Task: estimate the r2SCAN+rVV10 result for rhombohedral K4TlCe3Se8 in R-3m.
Answer: energy of formation -1.70 eV/atom